| Compound | Symmetry | System | Method | Formation energy of the defect with the Fermi level at mid-gap, under growth conditions that favour it [eV] |
|---|---|---|---|---|
| SiN<sub>2</sub> | Pa-3 | vanadium dopant on a Si site | the study of a defect (r²SCAN, against HSE06's band edges) | 0.81 |
| MgCd<sub>3</sub>Te<sub>4</sub> | Amm2 | P dopant on a Te site (P<sub>Te</sub>) | the study of a defect (r²SCAN+rVV10, against HSE06's band edges) | 0.59 |